Simulation summary

S replacing Ni at the coincidence interface joining the Si-terminated (111) face of NiSi2 to the N-terminated (111) face of TiN, one solute atom per 0.88 nm², matched at 7:12 surface cells, rotated by 10.9°, TiN strained by -2.8% and -2.8%
functional: DFT-r2SCAN
remark: not checked against measurements; an idealized interface, with no sites tried inside the TiN; the fracture surfaces are metastable; the conductor would break within itself first
surface segregation energy of a substitutional solute from bulk NiSi2 onto the NiSi2 fracture surface (< 0 when bound): -6.21 eV